1. zinc blende GaAs, Ru_i defect, defect charge of +2: r2SCAN meta-GGA (remark: such values missed their lab check; one k-point can split like atoms by about 0.3 eV) initial-state As 3d core-level binding-energy shift relative to the perfect crystal, averaged over 6 atoms 2.8 Å from the defect center 0.73 eV